Simulation summary

compound	case	method	remark	result
bare Cu(111)	reaction Ru(C6H6)(chd) → C12H13Ru* + H* (by C-H scission; Ru(C6H6)(chd) = (benzene)(1,3-cyclohexadiene)ruthenium) at a full inhibitor layer of butanethiol (bound by BuSH → C4H9S* + ½ H2; 6.1 per nm²), 1.48 nm² cell	optB88-vdW//r2SCAN+rVV10	not checked against measurements; a surface atom is drawn up, over an unknown barrier; from a constrained structure, not a true saddle	ETS relative to the separated reactants 3.88 eV; activation energy Ea referenced to the adsorbed state 4.42 eV; shift of the transition-state energy by the inhibitor, inhibited less uninhibited surface, each at its best site 3.65 eV
clean Ru(0001)	reaction SiH(NMe2)3 → Si(NMe2)3* + H* (SiH(NMe2)3 = tris(dimethylamino)silane) at a full inhibitor layer of butanethiol (bound by BuSH → C4H9S* + ½ H2; 5.7 per nm²), less one molecule per cell,, 1.57 nm² cell	r2SCAN+rVV10	not checked against measurements; a higher saddle may lie on the way	ETS relative to the separated reactants 2.18 eV; activation energy Ea referenced to the adsorbed state 2.78 eV
clean W(110)	reaction [C6H5N]H* + SiH2(NEt2)2 → [C6H5N]SiH2(NEt2)* + HNEt2 (SiH2(NEt2)2 = bis(diethylamino)silane) at a full inhibitor layer of aniline (bound by aniline → C6H6N* + ½ H2; 2.7 per nm²), 1.48 nm² cell	rev-vdW-DF2//r2SCAN+rVV10	not checked against measurements; an unconfirmed saddle	ETS relative to the separated reactants 1.00 eV; activation energy Ea referenced to the adsorbed state 1.76 eV
amorphous HfO2 with 6.7 OH per nm²	reaction [C5H7O2]* + MoCl5 → Cl* + [C5H7O2]MoCl4* at a full inhibitor layer of acetylacetone (enol) (bound by Hacac + OH* → C5H7O2* + H2O; 3.3 per nm²), 1.19 nm² cell	r2SCAN+rVV10	not checked against measurements; one patch of a glass that a learned potential made	ETS relative to the separated reactants 0.48 eV; energy change of reaction from isolated reactants to adsorbed products -0.13 eV